- calcium titanium trioxide (space group #148): DFT (r2SCAN) E_form -3.43 eV atom⁻¹; vs measured: CaTiO3 (Pnma): formation enthalpy -1660.6 kJ/mol (298 K)
- ordered Sn₀.₅Ge₀.₅O₂ (space group #14): DFT (PBE) E_form -1.60 eV atom⁻¹
- NaGeI₃ (space group #11): MACE-MPA-0+D3(BJ) (machine-learned potential) E_form -0.96 eV atom⁻¹
- ordered Ba₀.₅Sr₀.₅Cd (space group #225): PBE+D3 E_form -0.31 eV atom⁻¹